Computed values

## a-InGaZnO₄ (cooling rate 3 K/ps), O atom (bonded to 3 Ga; to 2 Ga and 1 Zn without the defect; 1.52 Å from the defect) at an O vacancy holding one H (charge +1; as H on metal; the missing O was bonded to 3 Ga; nearest metals Ga at 1.6 Å, Ga at 2.1 Å, Ga at 2.7 Å, Ga at 2.8 Å and In at 3.3 Å)
HSE06 on r2SCAN geometries results
remark: such values missed their lab check; a learned potential made the glass; includes a lasting rearrangement of the glass
C_Q(¹⁷O): 5.58 MHz